DFT results

At the WC level, chlorine incorporated on the oxygen sublattice in a sheet of Mg1 O3 Ti1 (1 in 18) (remark: doubtful) shows an IP of 2.6 eV.